Simulation summary

Ni5CuGa2 in #55
functional: r²SCAN
maximum ρλ over the transport axes: 16.7 ×10⁻¹⁶ Ω m²
spin polarization P of the electric current: 32 %

Ag3Al in R3
functional: r²SCAN
maximum ρλ over the transport axes: 29.2 ×10⁻¹⁶ Ω m²

HfZrTiIn in P4/nmm
functional: r²SCAN
maximum ρλ over the transport axes: 58.0 ×10⁻¹⁶ Ω m²

NaTl in P63/mmc
functional: r²SCAN
maximum ρλ over the transport axes: 330 ×10⁻¹⁶ Ω m²

Fe5Co3 in #12
functional: r²SCAN
maximum ρλ over the transport axes: 10.3 ×10⁻¹⁶ Ω m²
spin polarization P of the electric current: 72 %

LaNi3CuZn in #10
functional: r²SCAN
maximum ρλ over the transport axes: 29.8 ×10⁻¹⁶ Ω m²

Mn3Co in #2
functional: r²SCAN
maximum ρλ over the transport axes: 52.2 ×10⁻¹⁶ Ω m²

Y5FeAg2 in #55
functional: r²SCAN
maximum ρλ over the transport axes: 49.6 ×10⁻¹⁶ Ω m²

Pd7SnP2Te2 in #139
functional: r²SCAN
maximum ρλ over the transport axes: 261 ×10⁻¹⁶ Ω m²

Mg2RhAu4 in #139
functional: r²SCAN
maximum ρλ over the transport axes: 22.5 ×10⁻¹⁶ Ω m²

BaMgBi3 in #57
functional: r2SCAN+rVV10
maximum ρλ over the transport axes: 820 ×10⁻¹⁶ Ω m²

La7Pt16 in #121
functional: r²SCAN
maximum ρλ over the transport axes: 36.1 ×10⁻¹⁶ Ω m²

Zr4TaZn3 in #123
functional: r²SCAN
maximum ρλ over the transport axes: 50.2 ×10⁻¹⁶ Ω m²

Pt3Se2 in #155
functional: r²SCAN
maximum ρλ over the transport axes: 22.4 ×10⁻¹⁶ Ω m²

Ba2PdAl7 in P-4m2
functional: r²SCAN
maximum ρλ over the transport axes: 32.4 ×10⁻¹⁶ Ω m²

Nb2V3B6 in #65
functional: r²SCAN
maximum ρλ over the transport axes: 16.2 ×10⁻¹⁶ Ω m²